DFT results

Q: What does PBEsol give for ordered Na0.5Li1.5BF5 (space group C2/m) (+1% biaxial strain in (001), no Poisson relaxation)?
A: The calculated band gap is 7.28 eV.

Q: What does HSE06 give for SnCdSTe (space group Pmm2)?
A: The calculated band gap is 0.00 eV.

Task: estimate the PBEsol result for the Sc-Pt-Pd compound ScPtPd2 (space group P4/mmm) (pressurized to 5 GPa).
Answer: density of states within about 0.2 eV of the Fermi level 0.742 states/eV per atom and mean Fermi velocity 3.644 10⁵ m/s

Task: estimate the MACE-MPA-0 (machine-learned potential) result for In4PN2Sb (space group P-4m2).
Answer: lowest optical phonon at the zone centre (negative if imaginary) 34.02 cm⁻¹

Task: estimate the PBEsol result for NbW3C2N2 (space group Pmm2) (remark: without LO-TO splitting).
Answer: highest zone-center phonon 691 cm-1

Q: What does HSE06 give for Zr3SnCGe3 (space group P3m1)?
A: The lowest optical phonon at the zone centre (negative if imaginary) is -77.52 cm⁻¹.

Q: What does PBEsol give for HgCs2FBr3 (space group Immm)?
A: The bulk modulus is 18 GPa.

Q: What does AFQMC give for rock-salt silver monoiodide?
A: The bulk modulus is 41 GPa.
As measured, it has a bulk modulus of 26 GPa (B1, 298 K, high-pressure phase, extrapolated to zero pressure, Birch-Murnaghan fit with K0' assumed 5.4, high-pressure X-ray diffraction).

Task: estimate the r2SCAN result for HgGa2S2Se2 (space group C2) (+1.5% shear strain between [100] and [010]).
Answer: energy relative to the unstrained cell 0.531 meV/atom and shear stress 0.462 GPa

Task: estimate the r²SCAN+rVV10 result for MoSnO4 (molybdenum tin oxide) (space group P2_13).
Answer: hole mass (harmonic mean over directions) 2.529 m_e

Task: estimate the r2SCAN result for NaGeCl3 (space group R3c) (+2.25% biaxial strain in the (0001) plane).
Answer: energy relative to the unstrained cell 1.370 meV/atom and mean in-plane stress, positive in tension 0.326 GPa

Task: estimate the HSE06+BSE result for CaIrO3-type magnesium metasilicate (+2% [010] uniaxial strain).
Answer: binding energy of the lowest direct exciton 0.472 eV, energy of the lowest bright exciton 6.339 eV and refractive index at 589 nm with excitons 1.812
Experiment gives unstrained MgSiO3 (enstatite (orthorhombic)) a refractive index of 1.65 (at 589 nm, single value).

Task: estimate the PBEsol result for Bi2Ca2SrBaO (space group I4mm) (remark: without LO-TO splitting).
Answer: highest zone-center phonon 292 cm-1

Task: estimate the PET-OMat-S+D3(BJ) (machine-learned potential) result for CuPt-ordered InGaP2 (space group R3m) (+3% biaxial strain in the (10-10) plane).
Answer: energy relative to the unstrained cell 17.50 meV/atom and mean in-plane stress, positive in tension 3.986 GPa

Q: What does LDA give for Cs2H2SSe (space group Pm)?
A: The volume is 28.6 Å³/atom.

Task: estimate the PBEsol result for Li7Sb (lithium antimonide) (space group P-6m2).
Answer: formation energy -0.26 eV/atom